Simulation summary

otherwise H-covered Si(001)-2×1, reaction Si3H8(g) → SiH(SiH3)2* + H* (dissociative adsorption) at neighbouring atoms of two dimers in one row (bare Si and bare Si), 2.36 nm² cell
functional: HSE06-D3(BJ)//r2SCAN+rVV10
remark: r2SCAN+rVV10 missed its lab check on barriers; the saddle may be that of another motion
forward reaction barrier from the adsorbed state: 0.10 eV
apparent activation energy (TS relative to the separated reactants): -0.64 eV
reverse activation energy: 2.39 eV
maximum uphill energy along the reaction pathway, from any state to any later one: 0.10 eV

clean Si(001)-2×1, with its top three layers of Ge, reaction SiH2Cl2(g) → SiHCl2* + H* (dissociative adsorption) at the two atoms of one dimer (bare Ge and bare Ge), 2.36 nm² cell
functional: HSE06-D3(BJ)//r2SCAN+rVV10
remark: r2SCAN+rVV10 missed its lab check on barriers
forward reaction barrier from the adsorbed state: 0.62 eV
apparent activation energy (TS relative to the separated reactants): 0.07 eV
reverse activation energy: 1.88 eV
maximum uphill energy along the reaction pathway, from any state to any later one: 0.62 eV

otherwise clean Si(001)-2×1, with one C atom just under the site, reaction H* + H* → H2(g) (recombinative desorption) at neighbouring atoms of two dimers in one row (Si-H and Si-H), 2.36 nm² cell
functional: HSE06-D3(BJ)//r2SCAN+rVV10
remark: r2SCAN+rVV10 missed its lab check on barriers; a bare dimer is flat rather than buckled in some state; a state with two lone dangling bonds may have a lower, spin-polarized form
activation energy: 2.72 eV
reverse reaction barrier relative to the adsorbed product state: 0.52 eV

α-cristobalite SiO2(101) with 4.9 single silanols per nm², reaction O-Mg(C5H5)* + H2O + H2O → O-Mg(OH)* + CpH + H2O (co-reactant's ligand exchange; following O-H* + MgCp2 → O-Mg(C5H5)* + CpH; the grafted Mg is bonded to one O and one OH of the surface), 1.63 nm² cell
functional: HSE06-D3(BJ)//r2SCAN+rVV10
remark: r2SCAN+rVV10 missed its lab check on barriers
forward reaction barrier from the adsorbed state: 1.24 eV
apparent activation energy (TS relative to the separated reactants): -0.66 eV
reverse reaction barrier relative to the adsorbed product state: 0.94 eV
effective energy barrier including the desorption step (largest climb from any state to any later state): 1.87 eV

clean strained Ge(001)-(2×1), ε_∥ = −3.0%, reaction PH3(g) → PH2* + H* (dissociative adsorption) at the two atoms of one dimer (bare Ge and bare Ge), 2.41 nm² surface cell
functional: rev-vdW-DF2//r2SCAN+rVV10
remark: r2SCAN+rVV10 missed its lab check on barriers
forward reaction barrier from the adsorbed state: 0.95 eV
apparent activation energy (TS relative to the separated reactants): 0.12 eV
reverse activation energy: 1.28 eV

a-Si3N4 (F: 4.3 nm⁻², NH: 4.3 nm⁻²), reaction F* + aniline → NHPh* + HF, 1.16 nm² supercell
functional: HSE06-D3(BJ)//r2SCAN+rVV10
remark: r2SCAN+rVV10 missed its lab check on barriers; its edge-sharing tetrahedra may be unusually reactive; one patch of a glass that a learned potential made; the slab has a lower form
transition-state energy relative to the adsorbed state: 1.64 eV
apparent barrier (transition state vs. separated reactants): 0.63 eV

non-crystalline Al2O3 with 7.2 surface OH groups per square nanometer, reaction O-H* + HfCp(OMe)3 → O-Hf(OMe)3* + CpH (HfCp(OMe)3 = (cyclopentadienyl)trimethoxohafnium), 1.11 nm² supercell
functional: r2SCAN+rVV10
remark: this method missed its lab check on barriers; a higher saddle may lie on the way; a lower path may exist; crowded by its periodic images; one patch of a glass that a learned potential made; other bonds change too; the slab has a lower form
transition-state energy relative to the adsorbed state: 1.05 eV
apparent barrier (transition state vs. separated reactants): -0.98 eV

Si28B24N54C8H10 model of amorphous SiBCN with 8 at.% hydrogen, reaction Si-C + HF → Si-F + H-C of one molecule with one Si-C bond, at the bond site of the lowest-energy saddle point identified
functional: r2SCAN+rVV10
remark: barely checked against measurements; the glass is a bond-switching model; this glass's gap and easiest reactions may be those of defects; probably about 0.2 eV too low, to judge by coupled cluster on molecules; the molecule may have easier ways to react; the attacked bond doesn't fully break
reaction barrier measured from the molecule's most stable state beside the bond: 0.19 eV

non-crystalline Ta2O5 with 4.7 surface OH groups per square nanometer, reaction O-[C4H12NSi]* + MoCl5 → O-MoCl4* + [C4H12NSi]Cl at a full inhibitor layer of bis(dimethylamino)dimethylsilane (bound by SiMe2(NMe2)2 + H* → SiC4H12N* + C2H7N; 3.1 per nm²), less one molecule per cell,, 1.27 nm² supercell
functional: rev-vdW-DF2//r2SCAN+rVV10
remark: not checked against measurements; an unconfirmed saddle; one patch of a glass that a learned potential made; other bonds change too; the adsorbed precursor is ionized, so this holds only at about one per cell; the slab has a lower form
transition-state energy relative to the adsorbed state: 1.64 eV

clean AlN(11-20), reaction Mg (adatom) + Al (top layer) → Mg (top layer) + Al (adatom) (an adatom's exchange into the top layer), 1.07 nm² cell
functional: rev-vdW-DF2//r2SCAN+rVV10
remark: not checked against measurements
activation energy: 1.58 eV
reverse activation energy: 1.01 eV

amorphous Si2N2O with 1.7 NH2, 3.4 OH and 3.4 NH per nm², reaction C3H9OSi* + H* → C3H10OSi at a full inhibitor layer of (dimethylamino)trimethylsilane (bound by SiMe3(NMe2) + H* → SiC3H9* + C2H7N; 2.5 per nm²), 1.18 nm² cell
functional: ωB97M-V//r2SCAN+rVV10
remark: r2SCAN+rVV10 missed its lab check on layers' densities and losses; from a constrained structure, not a true saddle; its edge-sharing tetrahedra may be unusually reactive; one patch of a glass that a learned potential made; the slab has a lower form
activation barrier: 3.72 eV

amorphous CaMgSi2O6, reaction Si-O + H2O → Si-OH + H-O of one molecule with one Si-O bond, at one 1.7 Å bond picked for a low transition state, with the attacked Si bonded to 5 O, and the leaving O to 2 Si at an angle of 126° to the bond
functional: r2SCAN+rVV10
remark: barely checked against measurements; a learned potential made the glass; other bonds change too; probably about 0.2 eV too low, to judge by coupled cluster on molecules; the search is unsure in glasses with a metal; includes the molecule's move from another atom, where it may react more easily
reaction barrier measured from the molecule's most stable state beside the bond: 0.39 eV